DFT results

Crystal & Symmetry & Case & Method & Remark & WF [eV] & observed \\
\hline
Te & - & (001) film, about 10 Å thick, with sulfur in place of the outermost tellurium & DFT-r2SCAN & - & 6.40 & - \\
tetragonal W$_2$Ni & I4/mmm & (100) slab, 8.0 Å thick film & DFT-PBEsol & - & 4.26 & - \\
HfSTe & - & Cl substituting for Te in a sheet, 1 in 12 & DFT-PBEsol & doubtful & 4.76 & - \\
Ni2AlAs & Pmn21 & (100) surface, 7.0 Å film & DFT-PBEsol & - & 4.72 & - \\
monoclinic CoNiGeSi & P2$_1$/m & (010) slab, 9.7 Å thick film & DFT-r2SCAN & - & 4.66 & - \\
NaBi & P4/mmm & (101) surface, 16.9 Å film & LDA+SOC & - & 3.64 & - \\
Au & - & (111) slab, 7.2 Å thick film & DFT-PBE & - & 5.18 & work function 5.31 eV (fcc, (111) face) \\
TiSi & - & (010) film, about 13 Å thick, with tantalum in place of the outermost titanium & DFT-PBE & - & 3.89 & - \\
monoclinic MoReS$_4$ & Pm & sheet, 2L & PBE+D3(BJ) & - & 4.45 & - \\
orthorhombic IrCo$_2$Al & Immm & (010) slab, 4.1 Å thick film & DFT-PBE & - & 4.77 & - \\
PtCu4 & R-3m & (10-11) surface, 6.8 Å film & DFT-r2SCAN & - & 4.75 & - \\
orthorhombic RhTe$_2$ & Pnnm & (100) slab, 13.5 Å thick film & revPBE & - & 4.46 & - \\